PtTh [Cmcm, no. 63] was studied in r2SCAN meta-GGA, where its logarithmic mean energy of the phonons that couple in r2SCAN equals 7.9 meV and its product of λ and the phonons' mean square energy equals 32 meV².
FeSeS [P2_13, no. 198] was studied in r²SCAN+rVV10, where its bulk modulus equals 144 GPa.
Within r2SCAN meta-GGA, VHfSi [P4/nmm, no. 129] is found to have a density of 9.00 g/cm³, an energy above competing phases of -85 meV/atom, a cohesive energy of 6.02 eV/atom and a states at Fermi level of 0.39 per eV per atom.
thallium metaborate (TlBO2) [R-3, no. 148] was studied in DD-RSH-CAM with spin-orbit coupling, where its calculated band gap equals 5.1 eV.
Hf2MoC3 [P-3m1] was studied in r2SCAN meta-GGA, where its density equals 11.60 g/cm³, its cohesive energy equals 7.58 eV/atom and its states at Fermi level equals 0.212 per eV per atom.
Sn2GeRuS4 [Cmc2_1, no. 36] was studied in r2SCAN meta-GGA, where its volume equals 24 Å³/atom.
Within r²SCAN+U, Sr6PbFe4O10Cl6 [P-4m2] is found to have a bulk modulus of 53 GPa.
Mo6NaS8 [R-3, no. 148] was studied in r2SCAN meta-GGA, where its bulk modulus equals 46 GPa.